First-principles data

We ran MS2 on O3 Pr2 (P-3m1, #164) and found that its largest spin moment on one atom is 1.886 μB.
We ran DFT (r2SCAN) on TaPt3 (Pmmn) (-3% biaxial strain in the (001) plane) and found that its computed band gap is 0.00 eV.